Calculated properties

At the DD-RSH-CAM level, Bi on the Ta site in tantalum(V) nitride [No. 63] (Wyckoff 4c, CN = 6 (N), d_avg = 2.08 Å) shows a minimum Bi–N interatomic distance in charge state +4 of 2.12 Å, a Bi off-site displacement, q = +4 of 0.71 Å, a minimum Bi–N interatomic distance in charge state 0 of 2.09 Å, a Bi off-site displacement, q = 0 of 0.09 Å, a minimum Bi–N interatomic distance in charge state -2 of 2.17 Å and a Bi off-site displacement, q = -2 of 0.09 Å.
According to r²SCAN on HSE06 geometries, the Li-H pair (Li_Ga–H_i) in β-gallium oxide (charge 0, spin 1/2, on the Ga site with 4 O at a mean 1.84 Å, about C1 symmetry, nucleus: Ga with 4 O at 1.83 to 1.86 Å, 3.28 Å from the atom with the most spin) (remark: the isotropic part lacks core polarization; in a test radical the isotropic part was over 25% off the all-electron value) has an isotropic hf interaction constant a of ⁶⁹Ga of -23.2 MHz and a ⁶⁹Ga anisotropic hyperfine parameter b (A∥ = a + 2b) of 0.67 MHz.
According to r²SCAN on r²SCAN+rVV10 geometries, a Cl atom (bonded to 2 Ga) of intact adsorbed Ga2Cl6 on hydroxylated α-cristobalite SiO2(101) (single silanols, 4.9 OH/nm²) (at a coverage of 0.61/nm²) (remark: partly dissociated, with a bond stretched by over 18%) has a ground-state q_Bader(Cl) of -0.56 e, an atoms-in-molecules (AIM) charge on Cl with the core vacancy present and its charge counted of 0.07 e and an adsorbate Bader electron gain in the core-hole state (overstates charge transfer) of 0.08.
According to DFT (r2SCAN), interstitial B in AuAl2 [Fm-3m] (another low site, B next to 1 Au and 4 Al, 1.40 Å from the nearest ideal Au site) has a partial charge on boron from Bader analysis of -1.91 e and a Bader atomic volume of boron of 19.0 Å^3.
At the PW6B95-D3(BJ)//ωB97X-D3(BJ) level, the bimolecular oxidative-addition reaction between RhCl(CO)(g) and PH3(g) producing RhH(PH2)Cl(CO)(g) (remark: the same calculation in ωB97M-V missed its lab check on transition metals' reaction enthalpies) shows a 298 K reaction enthalpy of -135.8 kJ/mol.
At the TASK level, a near-interface Ga vacancy with added H in an amorphous HfO2/amorphous InGaZnO4 stack (a-InGaZnO4 side of interface 1, d = 1.0 Å) (remark: one site in one model; shallow levels aren't counted; the defect moves or rebonds away from this site; includes a wider rearrangement of the stack; a broken-symmetry spin state; its depth differs with its charge) shows a lowest-formation-energy charge state with the Fermi level at the valence band edge of amorphous InGaZnO4 of 4 e and an equilibrium charge state at E_F = E_C in a-InGaZnO4 of -2 e.
According to r²SCAN+rVV10//rev-vdW-DF2, H2O2 on Ir(111) with 1.9 preadsorbed MeCp ligands per nm² (1.61 nm² of surface per periodic cell) (remark: the same calculation in rev-vdW-DF2 missed its lab check on clean surfaces; the clean surface's cell may differ in width) has a weakening of adsorption relative to the clean surface (positive if weaker) of 0.00 eV.
According to DFT (r2SCAN), an interfacial Si dangling bond (O₂Si back-bonds) at the Si(001)/SiO2 interface, structural model 2 (0.9 Å into the amorphous SiO2 from interface 1, total charge 0, reaction: Si-Cl + H2O → Si-OH + HCl) (remark: one path at one site in one model; not checked against measurements) has an E_rel of the initial state (ref. charge-neutral passivated site alone and free H2O) of -0.24 eV, a saddle-point energy measured from the neutral passivated site and a gas-phase H2O molecule at infinite separation of 1.18 eV and an energy of the final configuration relative to an isolated uncharged passivated centre and one H2O molecule in vacuum of -0.47 eV.
At the r²SCAN on r²SCAN+rVV10 geometries level, a surface O atom (bonded to 3 In, and to Sn of the adsorbate; 0.6 Å below the adsorbate-free surface's top heavy atom) beside the adsorbed product of the step O-Sn(NMe2)3* + H2O → O-Sn(NMe2)2(OH)* + HNMe2 (earlier: Sn(NMe2)4 binds at O-H and loses NMe2 as HNMe2) on bixbyite-phase In2O3(111) after hydroxylation, with 3.4 OH/nm² in bridging positions (at a coverage of 0.56/nm²) (remark: the product may have lower forms) shows a ground-state q_Bader(O) of -1.29 e and an atoms-in-molecules (AIM) charge on O with the core vacancy present and its charge counted of -0.83 e.
According to RPBE//rev-vdW-DF2, the cyclic adsorbate cyclo[CCH2CH2CHCHCH2CH2CH] on a Rh(100) slab (remark: the same calculation in rev-vdW-DF2 missed its lab check) has an energy of formation from CH4(g) and H2(g) of 9.19 eV.
At the HSE06 on r²SCAN geometries level, a Zn atom (bonded to 4 O; 3.68 Å from the defect) at an O vacancy (charge 0; the missing O was bonded to 3 Ga; nearest metals Ga at 1.3 Å, Ga at 1.8 Å, Ga at 2.9 Å, Zn at 3.4 Å and Ga at 3.5 Å) in Ga-Zn-O in the amorphous phase (Ga:Zn at. ratio 2:1) (remark: such values missed their lab check; a learned potential made the glass; includes a lasting rearrangement of the glass; the sign means little, as η is near 1) shows a ⁶⁷Zn quadrupolar coupling constant C_Q of 26.9 MHz.
At the HSE06 on r²SCAN geometries level, Si_P substitutional defect at a 30° Shockley partial with P core in gallium phosphide [No. 216] (Burgers vector 1/6⟨112⟩, line along ⟨110⟩, glide plane (111), core structure: glide set, with its core atoms paired along the line, one defect per 15.4 Å of line) (remark: the same calculation in r2SCAN missed its lab check in Si; includes the potential of a charged line, which depends on the cell) shows a binding energy to the dislocation in charge state -1 (positive = attractive) of 0.86 eV.